## zinc-blende GeSi(110) slab (space group No. 216), film thickness: 9.9 Å, termination: H
DFT (PBE) results
ionization potential: 4.55 eV

## AlGaO₃, (0001) thin film, ~9 Å thick, outermost Ga replaced by Sc
DFT (PBE) results
ionization potential: 3.72 eV